Calculated properties

PBE+D3(BJ) predicts that PTaF₈ (#65) (remark: doubtful) has an electron band mass of 6.91 m₀. HSE06@PBE predicts that Al4N3P (P-6m2) has a computed energy band gap of 2.1 eV. PET-OMat-S (machine-learned potential) predicts that Sb₂Ga₂PAs₃ (#6) has a B0 of 16 GPa. DFT-PBE predicts that ordered Hg₀.₃₇₅Zn₀.₆₂₅Se (#6) (+2% (001) biaxial strain) has a unit-cell parameter a of 7.412 Å, a b-axis lattice constant of 4.265 Å, a c lattice constant of 13.80 Å, a theoretical density of 6.035 g/cm^3, a mean distance to the closest neighbouring atom of 2.537 Å and a min. Se–1NN distance of 2.472 Å.